First-principles data

At the DFT (r2SCAN) level, Sr2HfZrO6 (Pmm2) (at 6 GPa) (remark: doubtful) shows a mean electron mass of 0.50 electron masses.

According to DFT (r2SCAN), TiBr2 (Fm-3m) has a net moment of 0.7 μB per atom.

Experimentally, unstrained GaAs (F-43m) has a band gap of 1.42 eV (300 K, bulk). At the GW (G₀W₀@LDA) level, gallium monoarsenide (in the AlAs lattice) shows a calculated smallest direct gap of 0.906 eV.

According to DFT (PBEsol), Hf₂Ti₂AlN₃ (hafnium titanium aluminum nitride) (No. 164) ((0001)-plane biaxial strain: -0.75%) has a strain normal to the (0001) plane of 0.515 %.

At the PBE+D3(BJ) level, Hg₃S₂Se (No. 5) shows a shortest distance from S to its first shell of neighbours of 2.395 Å and a longest distance from S to its first shell of neighbours of 2.423 Å.

According to PBE+D3(BJ), lutetium oxide iodide (No. 129) ((001)-plane biaxial strain: +1%) has a strain normal to the (001) plane of -0.744 %.

At the PBEsol+SOC level, CsMgBi (P4/nmm) shows a volume of 38 Å³ per atom.

At the DFT (PBEsol) level, Zr3Ni3Sb4 (I-43d) (at 5 GPa) shows a lowest optical phonon at the zone centre (negative if imaginary) of 93.77 cm⁻¹.

According to PBEsol+U, MnNiCl₄ (manganese nickel chloride) (No. 65) has a largest spin moment on one atom of 4.580 μB.

According to DFT (PBEsol), CrFeB₈ (chromium iron boride) (No. 10) (uniaxially strained by +3% along [100]) has a density of states within about 0.2 eV of the Fermi level of 0.256 states/eV per atom, an energy relative to the unstrained cell of 9.325 meV/atom and a uniaxial stress, positive in tension of 13.50 GPa.

According to DFT (PBE), MoC₂ (molybdenum carbide) (No. 180) has a volume of 9 Å³ per atom.

At the DFT (PBEsol) level, a freestanding sheet of SSeTi shows a lowest optical phonon at the zone centre (negative if imaginary) of 126.5 cm⁻¹.

At the PBE+U level, GdYNi₂P₈ (gadolinium yttrium nickel phosphide) (No. 139) shows an energy of formation of -0.2 eV per atom.

When CsF (Fm-3m) is measured, the band gap is 9.9 eV (rocksalt). According to HSE06@PBE, B1 caesium fluoride has a calculated band gap of 7.2 eV.

According to MACE-MPA-0 (machine-learned potential), Ba₂YInSe₅ (barium yttrium indium selenide) (No. 36) has an energy of formation of -1.6 eV per atom.

At the MACE-MPA-0 (machine-learned potential) level, O₆S₂Sn (No. 205) shows a bulk modulus of 59 GPa.

At the DFT (PBEsol) level, CdSb₂Si (No. 123) shows a density of states within about 0.2 eV of the Fermi level of 0.473 states/eV per atom.

At the DFT (PBEsol) level, Pb2HfTaO6 (P4/mmm) (+1% biaxial strain in the (001) plane) shows a strain normal to the (001) plane of -0.557 %.

At the mBJ level, MgCdZn₄O₆ (magnesium cadmium zinc oxide) (No. 10) ((001)-plane biaxial strain: -1.6%) shows a calculated smallest direct gap of 2.893 eV.

According to DFT (LDA), RhAl₃ intermetallic (No. 221) (remark: without LO-TO splitting) has a top optical phonon of 373 cm⁻¹.

According to DFT (r2SCAN), a freestanding sheet of SnCdSe₂ (tin cadmium selenide) (+3% uniaxial strain along the shortest lattice vector) has a calculated smallest direct gap of 1.825 eV.

At the DFT (PBE) level, Lu₂TaNbO₈ (lutetium tantalum niobium oxide) (No. 3) (uniaxially strained by -2.25% along [100]) shows a calculated band gap of 3.8 eV.

At the DFT (PBE) level, TlInP₂ (thallium indium phosphide) (No. 160) ((112̄0)-plane biaxial strain: -2%) shows a strain normal to the (11-20) plane of 1.402 %.

At the optB88-vdW level, 2H-GeSi shows a calculated smallest direct gap of 0.430 eV.